Calculated properties

We ran DFT (r2SCAN) on Zr3VFe8 (R3m, #160) and found that its mean Bader basin volume (Zr) is 14.2 Å³, its mean Bader basin volume (V) is 13.0 Å³ and its mean Bader basin volume (Fe) is 14.6 Å³.
When ErCoGa5 (P4/mmm, #123) is calculated with DFT (r2SCAN), the resistivity times mean free path along worst axis is 27.2 ×10⁻¹⁶ Ω m².
When SrMg2Cu2Sn2 (R-3m) is calculated with DFT (r2SCAN), the resistivity times mean free path along worst axis is 37.5 ×10⁻¹⁶ Ω m².
We ran r2SCAN+rVV10 on RbErZnTe3 (Cmcm, #63) and found that its mean Bader basin volume (Rb) is 28.9 Å³, its mean Bader basin volume (Er) is 16.7 Å³, its mean Bader basin volume (Zn) is 16.2 Å³ and its mean Bader basin volume (Te) is 46.0 Å³.